Computed values

PBEsol gives CaRh3SiGe (P-6m2) (remark: without LO-TO splitting) a top optical phonon of 407 cm⁻¹.

LDA gives Ta3Ir6Cu2Au (Immm) a density of states within about 0.4 eV of the Fermi level of 0.585 states/eV per atom.